Calculated properties

According to optB88-vdW, InBN2 (P3m1) (remark: without LO-TO splitting) has a highest Γ-point phonon frequency of 1112 cm-1. According to GLLB-SC, rhombohedral CaAl2HfO6 (#155) has a calculated VBM–CBM gap of 6.7 eV. At the DFT-PBE level, trigonal ordered AlP0.5As0.5 (#156) shows a lowest ω_opt(Γ) (< 0 if imaginary) of 87.59 cm-1. According to DFT-PBE, cubic PtSi (#221) has a bulk modulus of 185 GPa. At the EAM (force field) level, tetragonal TiTa2Co9 (#123) shows an average volume per atom of 12 A^3/atom. According to DFT-PBEsol, rhombohedral Ru2Co2PdSi10 (#160) has an average volume per atom of 14 A^3/atom. According to DFT (LDA), orthorhombic VSnS4 (#65) (at 1 GPa) has a density of states within about 0.2 eV of the Fermi energy of 0.478 states/eV per atom, a spin polarisation near the Fermi level of 52.66 % and a highest spin magnetic moment among all atomic sites of 0.867 Bohr magnetons. According to HSE06@PBE, monoclinic Cd3Bi2S2Cl8 (#12) has a calculated VBM–CBM gap of 3.7 eV.